DFT results

Formula	Symmetry	Case	Functional	Result
ScB2N3	Cm	+1.5% equibiaxial strain in (001), other strain components zero	DFT-PBE	mean distance to the nearest neighbour 1.595 Å; shortest distance from Sc to its first shell of neighbours 1.997 Å; longest distance from Sc to its first shell of neighbours 2.123 Å
ordered Mg0.25Zn0.5Hg0.25Se	Pmm2	+1% equibiaxial strain in (001), other strain components zero	DFT-PBE	mean distance to the nearest neighbour 2.552 Å; shortest distance from Mg to its first shell of neighbours 2.604 Å; longest distance from Mg to its first shell of neighbours 2.604 Å